* diamond cubic Si in Fd-3m, Ag on Si's site, charge -1, spin 1, about C3v symmetry, nucleus: Si with 3 Si at 2.32 to 2.35 Å and 1 Ag at 2.46 Å, 2.46 Å from the atom with the most spin, mean of 3 alike: PBEsol on HSE06 geometries (remark: the ground state is unsure) Voronoi atomic spin population ρ 0.237 electrons
* baddeleyite-type HfO2, Mo interstitial defect, charge +1, spin 1/2, about C1 symmetry, nucleus: Hf with 7 O at 2.10 to 2.26 Å, 2.85 Å from the atom with the most spin: DD-PBE0 on HSE06 geometries Voronoi atomic spin population ρ 0.006 electrons
* 4H-SiC in #186, Cr dopant on a Si site, 4H polytype, charge -2, spin 2, on the quasi-cubic site of Si, about C3v symmetry, nucleus: C with 3 Si at 1.83 Å and 1 Cr at 2.05 Å, 2.05 Å from the atom with the most spin: r2SCAN on HSE06 geometries Voronoi atomic spin population ρ -0.005 electrons